DFT results

crystal & case & functional & remark & reaction threshold energy from thermochemistry at 0 K [eV] \\
\hline
gas-phase reaction e + WBr3 → WBr2 + Br⁺ + 2e & - & r2SCAN-D4//ωB97X-D3(BJ) & not checked against measurements & 15.71 \\
gas-phase dissociative electron attachment e⁻ + GaMeBr2 → GaBr2 + CH3⁻ & - & CCSD(T)//ωB97X-D3(BJ) & not checked against measurements & 3.10 \\
reaction FeO(OH)(g) + e⁻ → FeO⁺(g) + OH(g) + 2e⁻ & - & r2SCAN-D4//ωB97X-D3(BJ) & not checked against measurements; a ground state's spin is unsure & 12.49 \\
gas-phase dissociative ionization e⁻ + AlCl(NHtBu) → Al(NHtBu)⁺ + Cl + 2 e⁻ & - & B2GP-PLYP-D3(BJ)//ωB97X-D3(BJ) & not checked against measurements & 11.11 \\
gas-phase ion-pair formation e⁻ + SiMe2(NEtMe) → SiMe(NEtMe)⁺ + CH3⁻ + e⁻ & - & CCSD(T)//ωB97X-D3(BJ) & not checked against measurements & 9.45 \\
gas-phase DEA reaction PH$_2$F + e⁻ → PH$_2$⁻ + F & - & PBE0-D3(BJ)//ωB97X-D3(BJ) & not checked against measurements & 3.44 \\
gas-phase dissociative ionization e⁻ + Hmmp → CH3OCH2C(CH3)OH⁺ + CH3 + 2 e⁻ & parent molecule: 1-methoxy-2-methyl-2-propanol & CCSD(T)//ωB97X-D3(BJ) & - & 9.63 \\
gas-phase ion-pair formation e⁻ + SnCl4(py) → SnCl4⁻ + pyridine⁺ + e⁻ & py: pyridine & ωB97M-V//ωB97X-D3(BJ) & not checked against measurements & 7.35 \\
gas-phase DEA reaction SnCl$_3$(OH) + e⁻ → SnCl$_2$(OH)⁻ + Cl & - & ωB97M-V//ωB97X-D3(BJ) & not checked against measurements & -0.22 \\
electron-induced dipolar dissociation of gaseous CHF$_2$Br into Br⁻ and CHF$_2$⁺ & - & B2GP-PLYP-D3(BJ)//ωB97X-D3(BJ) & not checked against measurements & 8.31 \\
dissociation of an isolated SiF$_3$O molecule into SiF$_3$ and O⁻ upon capture of a free electron & - & B2GP-PLYP-D3(BJ)//ωB97X-D3(BJ) & not checked against measurements & 3.48 \\
gas-phase DEA channel Mn(OH)(CO)3 + e⁻ → Mn(CO)3 + OH⁻ & - & r2SCAN-D4//ωB97X-D3(BJ) & not checked against measurements; the double hybrid and the other functionals disagree & 2.79 \\
gas-phase dissociative electron attachment e⁻ + In(hmds) → In⁻ + hmds & hmds: bis(trimethylsilyl)amido & ωB97M-V//ωB97X-D3(BJ) & not checked against measurements; an atom's spin-orbit lowering may be too small & 3.26 \\
gas-phase dissociative ionization e⁻ + ZnMe(SiCl3) → Zn(SiCl3)⁺ + CH3 + 2 e⁻ & - & B2GP-PLYP-D3(BJ)//ωB97X-D3(BJ) & not checked against measurements & 10.19 \\
gas-phase dissociative electron attachment e⁻ + LaCl2(SMe) → LaCl(SMe) + Cl⁻ & - & CCSD(T)//ωB97X-D3(BJ) & not checked against measurements & 1.79 \\
electron-induced dipolar dissociation of gaseous ClO$_3$ into O⁻ and ClO$_2$⁺ & - & ωB97M-V//ωB97X-D3(BJ) & not checked against measurements & 10.58 \\
gas-phase electron-impact dissociative ionization e + CoOF → CoO⁺ + F + 2e & - & ωB97M-V//ωB97X-D3(BJ) & not checked against measurements & 13.62 \\
gas-phase dissociative electron attachment e⁻ + SeH(tBu) → Se(tBu) + H⁻ & - & r2SCAN-D4//ωB97X-D3(BJ) & not checked against measurements & 2.51 \\
electron-induced dipolar dissociation of gaseous CrBr$_3$ into Br⁻ and CrBr$_2$⁺ & - & B2GP-PLYP-D3(BJ)//ωB97X-D3(BJ) & not checked against measurements; spin-contaminated & 8.34 \\
gas-phase dissociative ionization e⁻ + WCp(CO)2 → W(CO)2 + Cp⁺ + 2 e⁻ & - & PBE0-D3(BJ)//ωB97X-D3(BJ) & not checked against measurements; a ground state's spin is unsure & 13.07 \\
the gas-phase dissociative electron attachment e⁻ + GaF3(SMe2) → GaF3⁻ + Me2S & - & r2SCAN-D4//ωB97X-D3(BJ) & not checked against measurements & -0.52 \\
gas-phase electron-impact dissociative ionization e + TeBr$_4$ → TeBr$_3$⁺ + Br + 2e & - & PBE0-D3(BJ)//ωB97X-D3(BJ) & not checked against measurements & 9.47 \\
gas-phase dissociative electron attachment e⁻ + ReO3Me → ReO3 + CH3⁻ & - & B2GP-PLYP-D3(BJ)//ωB97X-D3(BJ) & not checked against measurements & 3.59 \\
gas-phase ion-pair formation e⁻ + SnH2(OMe) → SnH(OMe)⁺ + H⁻ + e⁻ & - & ωB97M-V//ωB97X-D3(BJ) & not checked against measurements & 9.31 \\
the gas-phase ion-pair formation e⁻ + Hf(CH2Ph)Cl3 → Hf(CH2Ph)Cl2⁺ (rearranged) + Cl⁻ + e⁻ & - & ωB97M-V//ωB97X-D3(BJ) & not checked against measurements & 7.14 \\
gas-phase dissociative electron attachment e⁻ + BHEt → BH⁻ + C2H5 & - & CCSD(T)//ωB97X-D3(BJ) & not checked against measurements & 3.19 \\
polar dissociation of an isolated WCl$_4$(OH) molecule to WCl$_4$⁺ and OH⁻ by electron impact & - & B2GP-PLYP-D3(BJ)//ωB97X-D3(BJ) & not checked against measurements & 9.85 \\
the gas-phase dissociative ionization e⁻ + Mn(CO)5 → Mn(CO)4 + CO⁺ + 2 e⁻ & - & ωB97M-V//ωB97X-D3(BJ) & not checked against measurements; the double hybrid and the other functionals disagree; a ground state's spin is unsure & 15.93 \\
gas-phase dissociative ionization e⁻ + HfCpCl → HfCp⁺ + Cl + 2 e⁻ & - & CCSD(T)//ωB97X-D3(BJ) & not checked against measurements; a ground state's spin is unsure & 11.48 \\
electron-induced dipolar dissociation of gaseous WH$_2$F$_2$ into H⁻ and WHF$_2$⁺ & - & CCSD(T)//ωB97X-D3(BJ) & not checked against measurements; a ground state's spin is unsure & 10.40 \\
dissociation of an isolated TeO(OH)$_2$ molecule into Te(OH)$_2$ and O⁻ upon capture of a free electron & - & PBE0-D3(BJ)//ωB97X-D3(BJ) & not checked against measurements & 2.68 \\
gas-phase dissociative electron attachment e⁻ + GeMe3(NCO) → GeMe3 + NCO⁻ & - & r2SCAN-D4//ωB97X-D3(BJ) & not checked against measurements & 1.02 \\